First-principles data

We ran r2SCAN on LiNi7 (Fm-3m) (remark: without LO-TO splitting) and found that its highest zone-center phonon is 483 cm⁻¹.

When Mo6PtRh (Pm-3) is calculated with PET-OMAD-S (machine-learned potential), the shear modulus (Hill average) is 91.57 GPa, the Young's modulus (Hill average) is 246.3 GPa, the elastic constant C11 is 458.5 GPa, the elastic constant C12 is 167.7 GPa, the elastic constant C44 is 66.59 GPa and the Poisson's ratio (Hill average) is 0.345.

When Pd2PtAu (P4/mmm) (on the lattice of Pd2CoAu) is calculated with PBEsol, the density of states within about 0.2 eV of the Fermi level is 1.423 states/eV per atom and the mean Fermi velocity is 3.024 10⁵ m/s.

We ran PBEsol+D3 on AlAgB4 (Immm, #71) and found that its density of states within about 0.2 eV of the Fermi level is 0.181 states/eV per atom.